DFT results

hybrid DFT (HSE06) run on In3AlN4 (indium aluminum nitride) [Cm] finished: valence band complexity factor Nv*K* from HSE06 = 1.6, smallest eigenvalue of the HSE06 hole effective mass tensor = 0.45 m_0, largest principal hole effective mass (HSE06) = 2.70 m_0, HSE06 minimum direct VB1–VB2 splitting near the VBM = 0.03 eV, assured p-type complexity factor at the HSE06 level = 1.6, assured DOS mass md* for holes from HSE06 = 1.32 m_0
hybrid DFT (HSE06) run on Bi2In4S9 (bismuth indium sulfide) [P21/m] finished: valence band complexity factor Nv*K* from HSE06 = 2.3, smallest eigenvalue of the HSE06 hole effective mass tensor = 1.21 m_0, largest principal hole effective mass (HSE06) = 5.85 m_0, HSE06 minimum direct VB1–VB2 splitting near the VBM = 0.02 eV, assured p-type complexity factor at the HSE06 level = 2.3, assured DOS mass md* for holes from HSE06 = 3.00 m_0
hybrid DFT (HSE06) run on SrMg2As2 (strontium magnesium arsenide) [P-3m1] finished: valence band complexity factor Nv*K* from HSE06 = 1.6, smallest eigenvalue of the HSE06 hole effective mass tensor = 0.58 m_0, largest principal hole effective mass (HSE06) = 0.61 m_0, HSE06 minimum direct VB1–VB2 splitting near the VBM = 0.01 eV, assured p-type complexity factor at the HSE06 level = 1.6, assured DOS mass md* for holes from HSE06 = 0.81 m_0
hybrid DFT (HSE06) run on Ag2BeSnS4 (silver beryllium tin sulfide) [I-4] finished: valence band complexity factor Nv*K* from HSE06 = 1.9, smallest eigenvalue of the HSE06 hole effective mass tensor = 0.99 m_0, largest principal hole effective mass (HSE06) = 1.24 m_0, HSE06 minimum direct VB1–VB2 splitting near the VBM = 0.18 eV, assured p-type complexity factor at the HSE06 level = 1.6, assured DOS mass md* for holes from HSE06 = 1.46 m_0
hybrid DFT (HSE06) run on Al8 As7 Sb1 [F-43m] finished: valence band complexity factor Nv*K* from HSE06 = 2.0, smallest eigenvalue of the HSE06 hole effective mass tensor = 0.50 m_0, largest principal hole effective mass (HSE06) = 0.50 m_0, HSE06 minimum direct VB1–VB2 splitting near the VBM = 0.00 eV, assured p-type complexity factor at the HSE06 level = 2.0, assured DOS mass md* for holes from HSE06 = 0.79 m_0
hybrid DFT (HSE06) run on zincblende GeSi [F-43m] finished: valence band complexity factor Nv*K* from HSE06 = 2.2, smallest eigenvalue of the HSE06 hole effective mass tensor = 0.31 m_0, largest principal hole effective mass (HSE06) = 0.31 m_0, HSE06 minimum direct VB1–VB2 splitting near the VBM = 0.00 eV, assured p-type complexity factor at the HSE06 level = 2.2, assured DOS mass md* for holes from HSE06 = 0.53 m_0
hybrid DFT (HSE06) run on beryllium diphosphide (BeP2) [C2/c] finished: valence band complexity factor Nv*K* from HSE06 = 2.0, smallest eigenvalue of the HSE06 hole effective mass tensor = 0.40 m_0, largest principal hole effective mass (HSE06) = 0.45 m_0, HSE06 minimum direct VB1–VB2 splitting near the VBM = 0.03 eV, assured p-type complexity factor at the HSE06 level = 2.0, assured DOS mass md* for holes from HSE06 = 0.66 m_0
hybrid DFT (HSE06) run on defect chalcopyrite CdAl2Te4 [I-4] finished: valence band complexity factor Nv*K* from HSE06 = 0.8, smallest eigenvalue of the HSE06 hole effective mass tensor = 0.63 m_0, largest principal hole effective mass (HSE06) = 0.76 m_0, HSE06 minimum direct VB1–VB2 splitting near the VBM = 0.07 eV, assured p-type complexity factor at the HSE06 level = 0.8, assured DOS mass md* for holes from HSE06 = 0.57 m_0